Simulation summary

1. the transition state of the gas-phase protolysis CrO2Cl2 + CH3CH(CH3)OH → CrO2(CH3CH(CH3)O)Cl + HCl, singlet path: ωB97X-D3(BJ) d(Cr–Cl) of the breaking bond 2.78 angstrom, Mayer bond order for the Cr-Cl bond being cleaved 0.44, d(H–O) of the breaking bond 1.18 angstrom, Mayer bond order for the H-O bond being cleaved 0.43, Cr-O distance (forming bond) 1.87 angstrom, BO_Mayer(Cr–O) of the forming bond 0.66